Simulation summary

[r2SCAN meta-GGA] CrInO2 in C2/m: mean density of states in a window of roughly ±0.4 eV centred on E_F = 0.050 states/eV per atom, maximum atom-resolved spin moment = 2.828 μB
[r2SCAN meta-GGA] Ag4Al3GaTe8 in Cm, -4.5% uniaxial strain along [001]: mean density of states in a window of roughly ±0.4 eV centred on E_F = 0.072 states/eV per atom, energy difference ΔE with respect to the unstrained lattice = 9.478 meV per atom, σ (uniaxial, tension positive) = -2.152 GPa
[DFT (PBEsol)] AgPSe in Pnma: mean density of states in a window of roughly ±0.4 eV centred on E_F = 0.163 states/eV per atom
[DFT (PBEsol)] GePt6Si2 in Cmcm: mean density of states in a window of roughly ±0.4 eV centred on E_F = 0.268 states/eV per atom, ΔE vs. Fmmm order = -4.945 meV per atom
[r2SCAN meta-GGA] Ba2O9Ru3Sr in R-3m: mean density of states in a window of roughly ±0.4 eV centred on E_F = 0.586 states/eV per atom
[r²SCAN+rVV10] Sn2W in Fddd (remark: doubtful: the average over energy may be far from the value at the Fermi level itself, and can even change the other way): mean density of states in a window of roughly ±0.4 eV centred on E_F = 0.402 states/eV per atom
[DFT (PBEsol)] Mn4FeRu3Ni4Ga4 in P-43m: mean density of states in a window of roughly ±0.4 eV centred on E_F = 0.693 states/eV per atom, spin polarisation near the Fermi level = 49.20 %, maximum atom-resolved spin moment = 3.004 μB
[DFT-LDA] Mg2NiSe4 in Imma: mean density of states in a window of roughly ±0.4 eV centred on E_F = 0.483 states/eV per atom
[HSE06 hybrid DFT] Al6IrNi3Pt2 in Amm2: mean density of states in a window of roughly ±0.4 eV centred on E_F = 0.276 states/eV per atom
[WC] CrTe2 in C2/m, all spins aligned parallel: mean density of states in a window of roughly ±0.4 eV centred on E_F = 0.499 states/eV per atom, spin polarisation near the Fermi level = 47.89 %, maximum atom-resolved spin moment = 2.644 μB
[r2SCAN meta-GGA] O2Sc3Sn in P6_3/mmc, [0001]–[1-100] shear strain: +2.25%: mean density of states in a window of roughly ±0.4 eV centred on E_F = 0.460 states/eV per atom, energy difference ΔE with respect to the unstrained lattice = 1.953 meV per atom, τ = 1.901 GPa
[optB88-vdW] Mo13Ti3 in Amm2: mean density of states in a window of roughly ±0.4 eV centred on E_F = 0.676 states/eV per atom
[MVS] Al8Fe4Ti in I4/mmm, at 5 GPa (remark: doubtful): mean density of states in a window of roughly ±0.4 eV centred on E_F = 0.487 states/eV per atom, spin polarisation near the Fermi level = -30.61 %, maximum atom-resolved spin moment = 2.131 μB
[HSE06 hybrid DFT] Ni2NpSi2 in I4/mmm: mean density of states in a window of roughly ±0.4 eV centred on E_F = 0.579 states/eV per atom, spin polarisation near the Fermi level = -13.69 %
[r2SCAN meta-GGA] CrTa11 in Cmmm, ε_biax = +1.6% in the (001) plane: mean density of states in a window of roughly ±0.4 eV centred on E_F = 1.211 states/eV per atom, energy difference ΔE with respect to the unstrained lattice = 5.931 meV per atom, mean biaxial stress (tension positive) = 3.549 GPa
[DFT-LDA] Bi2SbSc6Te3 in C2/m: mean density of states in a window of roughly ±0.4 eV centred on E_F = 0.588 states/eV per atom
[r²SCAN+SOC] CoO in F-43m, spins parallel: mean density of states in a window of roughly ±0.4 eV centred on E_F = 0.622 states/eV per atom, maximum atom-resolved spin moment = 2.499 μB, magnitude of the largest atomic orbital magnetic moment = 0.082 μB [measured: CoO (NaCl type): ordered moment = 3.8 μB (for Co, low temperature, type 2 structure, moment 11.5 deg from [001], neutron diffraction)]
[HSE06 hybrid DFT] AuCuPd2Sn4 in P312: mean density of states in a window of roughly ±0.4 eV centred on E_F = 0.292 states/eV per atom
[DFT (PBEsol)] BaC6Ta4 in P4/mmm: mean density of states in a window of roughly ±0.4 eV centred on E_F = 0.551 states/eV per atom
[rev-vdW-DF2] orthorhombic C2Cr3, at 4.5 GPa: mean density of states in a window of roughly ±0.4 eV centred on E_F = 0.700 states/eV per atom
[r2SCAN meta-GGA] WNbO4 in I41md: mean density of states in a window of roughly ±0.4 eV centred on E_F = 0.320 states/eV per atom
[DFT (PBEsol)] SSeZr2 in C2/c: mean density of states in a window of roughly ±0.4 eV centred on E_F = 0.617 states/eV per atom
[r2SCAN meta-GGA] N2Sc3Y in P6_3/mmc, at 2 GPa: mean density of states in a window of roughly ±0.4 eV centred on E_F = 0.710 states/eV per atom
[r2SCAN meta-GGA] Mo3S7SeV in Cm, uniaxial strain ∥ [001]: -2%: mean density of states in a window of roughly ±0.4 eV centred on E_F = 0.294 states/eV per atom
[HSE06 hybrid DFT] orthorhombic Re2U, ε_biax = +3% in the (001) plane: mean density of states in a window of roughly ±0.4 eV centred on E_F = 0.911 states/eV per atom
[r²SCAN+D3(BJ)] Nb2SSe7Ta2 in P3m1: mean density of states in a window of roughly ±0.4 eV centred on E_F = 0.499 states/eV per atom
[DFT-LDA] C10H12Cl2AgN4O2 in P-1, at 3 GPa (remark: doubtful: the average over energy may be far from the value at the Fermi level itself, and can even change the other way): mean density of states in a window of roughly ±0.4 eV centred on E_F = 0.087 states/eV per atom
[DFT (PBEsol)] Ga3Sb4BN8 in P3m1: mean density of states in a window of roughly ±0.4 eV centred on E_F = 0.253 states/eV per atom
[HSE12s] UPdSb2 in P4/nmm, +3% biaxial strain in the (001) plane, other dimensions held: mean density of states in a window of roughly ±0.4 eV centred on E_F = 0.418 states/eV per atom, maximum atom-resolved spin moment = 2.060 μB
[DFT-LDA] AlCeGa3Ni in Cmcm, in the unit cell of CeNiAlSi3: mean density of states in a window of roughly ±0.4 eV centred on E_F = 1.266 states/eV per atom
[v2-sregTM] picotpaulite (Fe2S3Tl): mean density of states in a window of roughly ±0.4 eV centred on E_F = 0.592 states/eV per atom
[DFT-LDA] S2Se6Sn3Ta in P3m1: mean density of states in a window of roughly ±0.4 eV centred on E_F = 0.235 states/eV per atom